| crystal | symmetry | case | method | semilocal ionisation potential IP = E$_{vac}$ − E$_{V}$ [eV] | electron affinity χ from a semilocal functional [eV] |
|---|---|---|---|---|---|
| ZnGe4(AsO4)6 | R-3 | (0001) surface | r2SCAN+rVV10 | 8.67 | 5.19 |
| CsNaSe2 | P63/mmc | (0001) surface | r2SCAN+rVV10 | 3.03 | 2.23 |
| RaBa$_{3}$SrO(O$_{2}$)$_{4}$ | P4/nmm | (001) surface | DFT-r2SCAN | 4.39 | 1.63 |
| TlGa3(BO3)4 | R-3c | (01-12) surface, atoms: as cut | r2SCAN+rVV10 | 7.59 | 4.24 |